* Cs2Fe2HfO3(PO4)2 in R32, no. 155: r2SCAN+U density 4.45 g cm⁻³, energy relative to competing phases 46 meV atom⁻¹
* CoVWN4 in P3m1, no. 156: DFT (r2SCAN) density 9.31 g cm⁻³, energy relative to competing phases 99 meV atom⁻¹, E_coh 5.71 eV atom⁻¹